1. Sn4SbSe3 (space group I4/mmm), 121Sb Mössbauer spectrum: r²SCAN+rVV10 isomer shift at Sb nuclei (InSb standard) -0.85 mm/s, nuclear quadrupole coupling constant of antimony 5.79 mm/s, electric field gradient Vzz at Sb -13.2 ×10²¹ V/m², quadrupole asymmetry parameter for antimony 0.00
2. wurtzite aluminum antimonide (space group P6_3mc), 121Sb Mössbauer spectrum: r²SCAN+rVV10 isomer shift at Sb nuclei (InSb standard) 1.49 mm/s, nuclear quadrupole coupling constant of antimony -0.64 mm/s, electric field gradient Vzz at Sb 1.47 ×10²¹ V/m², quadrupole asymmetry parameter for antimony 0.00
3. Ti3Sb (space group Pm-3n), 121Sb Mössbauer spectrum: r²SCAN isomer shift at Sb nuclei (InSb standard) 2.96 mm/s, nuclear quadrupole coupling constant of antimony 0.00 mm/s
4. Au5Bi2Sb2 (space group C2/m), 121Sb Mössbauer spectrum: r²SCAN+rVV10 isomer shift at Sb nuclei (InSb standard) -1.70 mm/s, nuclear quadrupole coupling constant of antimony 5.32 mm/s, electric field gradient Vzz at Sb -12.1 ×10²¹ V/m², quadrupole asymmetry parameter for antimony 0.20
5. cobalt triantimonide skutterudite, 121Sb Mössbauer spectrum: r²SCAN isomer shift at Sb nuclei (InSb standard) -0.62 mm/s, nuclear quadrupole coupling constant of antimony 7.53 mm/s, electric field gradient Vzz at Sb -17.2 ×10²¹ V/m², quadrupole asymmetry parameter for antimony 0.64
6. BaSbSe3 (space group P21/c), 121Sb Mössbauer spectrum: r²SCAN+rVV10 isomer shift at Sb nuclei (InSb standard) -4.38 mm/s, nuclear quadrupole coupling constant of antimony -4.29 mm/s, electric field gradient Vzz at Sb 9.79 ×10²¹ V/m², quadrupole asymmetry parameter for antimony 0.65
7. CoPt5Sb (space group P4/mmm), 121Sb Mössbauer spectrum: r²SCAN isomer shift at Sb nuclei (InSb standard) 2.40 mm/s, nuclear quadrupole coupling constant of antimony 1.42 mm/s, electric field gradient Vzz at Sb -3.24 ×10²¹ V/m², quadrupole asymmetry parameter for antimony 0.09
8. Ag6InSb (space group P4/mmm), 121Sb Mössbauer spectrum: r²SCAN isomer shift at Sb nuclei (InSb standard) -1.26 mm/s, nuclear quadrupole coupling constant of antimony -1.24 mm/s, electric field gradient Vzz at Sb 2.83 ×10²¹ V/m², quadrupole asymmetry parameter for antimony 0.00